Calculated properties

a learned potential gives As1 Sc3 Te3 [I4_132] (pair: As Te) a lowest two-atom swap energy from a machine-learned potential (MLIP-relaxed cells, no DFT relaxation) of 0.94 eV and an energy above the parent crystal of the most favorable other chemical ordering, from a machine-learning interatomic potential in cells optimized by it and not by DFT (smallest cells, or any if clearly below the parent) of 30 meV per atom.